First-principles data

compound  space group  theory  electron DOS mass mde [m0]  NC (300 K) [per cm³]  gap to the next-higher conduction band [eV]  effective mass of holes [m0]  valence-band density-of-states effective mass [m0]  effective density of states in the valence band at 300 K [per cm³]
Cs2TlAsBr6  Fm-3m, cubic  r²SCAN+rVV10  1.0  2.5e+19  0.00  0.11  0.098  7.7e+17